Simulation summary

formula	symmetry	system	method	remark	result
InGa3Se3S	Pm, No. 6	2D form, 1-layer	PET-OMat-S+D3(BJ) (machine-learned potential)	-	energy of formation -0.50 eV/atom
Mg2LaZn2	I4/mmm	(100) surface, 4.3 Å film	r2SCAN meta-GGA	-	mean distance to the nearest neighbour 2.718 Å; distance between the film's outermost nuclei 2.220 Å; shortest distance between two atoms 2.499 Å
TiVRhGa (110)	F-43m, No. 216	6.5 Å thick film	DFT (PBEsol)	-	net moment 0.58 μB/atom
BaAu2AgGa (100)	I-4m2, No. 119	4.4 Å thick film	PET-OMAD-S (machine-learned potential)	-	surface energy 0.69 J/m2
In3Ga2P4Sb (010)	Cm, No. 8	4.1 Å thick film	HSE06 hybrid DFT	-	calculated band gap 2.39 eV
Ca2RuZn6	P-3m1	(0001) surface, 11.6 Å film	r2SCAN+SOC	-	density of states within about 0.2 eV of the Fermi level 0.471 states/eV per atom
Cs2Cd2OSe2	C2/m	(010) surface, 4.3 Å film	r2SCAN+D4	-	calculated smallest direct gap 1.886 eV
W3Pt	Pm-3n, No. 223	-	HSE06 hybrid DFT	doubtful: it includes the strain energy of another functional's geometry	energy of formation 0.06 eV/atom
Sn2Ge7C3	Cm	Si substituting for C (site 2 of 3), 1 in 9	DFT-LDA	-	density of states within about 0.4 eV of the Fermi level 0.077 states/eV per atom
Pd2SnSe3	P-3m1, No. 164	-	OFR2	doubtful: it includes the strain energy of another functional's geometry	energy of formation -0.39 eV/atom
Sn4SSe7	Cm, No. 8	-	rVV10	doubtful: the gap is so narrow that the bands may be inverted	hole mass (harmonic mean over directions) 0.551 m_e
NbW5Mo4	P4/mmm	(110) surface, 8.9 Å film	r2SCAN+SOC	-	work function 4.73 eV